Calculated properties

At the r2SCAN on HSE06 geometries level, the Ag–F complex (Ag(Zn)–F(O)) in zincite (ZnO) (charge +1, spin 1/2, about Cs symmetry, nucleus: Zn with 4 O at 1.95 to 1.99 Å, 3.06 Å from the atom with the most spin, mean of 2 alike) (remark: the isotropic part lacks core polarization) shows an isotropic hyperfine coupling constant of ⁶⁷Zn of -7.05 MHz and an axial hyperfine parameter b(⁶⁷Zn) (where A∥ = a + 2b) of 1.21 MHz.